First-principles data

HfTiN2 in R-3m, (11-20) surface, 7.7 Å film by r²SCAN -> mean distance to the nearest neighbour 2.065 Å, distance between the film's outermost nuclei 6.151 Å, shortest distance between two atoms 1.998 Å
full-Heusler AuBa2Sb, (110) facet, 14.3 Å thin film by HSE06 -> ionization energy 3.27 eV
Rb2TeBr2Cl2I2 in C2/m by LAK -> hole mass (harmonic mean over directions) 1.056 m_e
La3Au2Si4 in C2/m, (001) surface, 8.3 Å film by WC -> density of states within about 0.2 eV of the Fermi level 0.696 states/eV per atom